Zr7WN8 [Fm-3m] was studied in r2SCAN+rVV10, where its modulus of rigidity (G) equals 160 GPa and its elastic modulus equals 403 GPa.